Computed values

Crystal	Symmetry	System	Theory	Remark	Density of states within about 0.4 eV of the Fermi level [states/eV per atom]
PdNi4AlP	P4/mmm	Co substituting for Pd, 1 in 4	HSEsol	doubtful: the average over energy may be far from the value at the Fermi level itself, and can even change the other way	0.174